Calculated properties

C15 NaAu2, (3 1 1) surface plane; DFT-r2SCAN; electron work function 3.90 eV
Ni6GeB2 (Immm), (1 0 1) surface plane, non-spin-polarized; DFT-r2SCAN; electron work function 5.05 eV